bismuth telluride (Bi10Te3) [R-3m, No. 166] by DFT (LDA) (remark: doubtful: it includes the strain energy of another functional's geometry) → formation energy per atom -0.08 eV atom⁻¹
Ti4IrNi3 intermetallic [R-3m, No. 166], biaxial ε∥ = +1.6%, (0001) plane by WC → density of states within about 0.2 eV of the Fermi energy 1.300 states/eV per atom
FeSbTe [P21/c] by revTPSS (remark: doubtful) → average electron effective mass 1.56 m₀
ordered In0.5Ga0.25Al0.25N [Amm2, No. 38], under uniaxial strain of -1% in the [100] direction by DFT-r2SCAN → median of the optical transition energies 6.699 eV, strain energy 0.964 meV per atom, uniaxial tensile stress (negative in compression) -2.306 GPa